Calculated properties

We ran r2SCAN shifted to the HSE06 gap on high-pressure CsB5O8 and found that its refractive index na at 589 nm is 1.58, its nb(589 nm) is 1.61 and its refractive index at 589 nm for light polarized along c is 1.61. We ran r2SCAN shifted to the HSE06 gap on orthorhombic MgScGaO4 (space group #74) and found that its refractive index na at 589 nm is 1.87, its nb(589 nm) is 1.89 and its refractive index at 589 nm for light polarized along c is 1.90.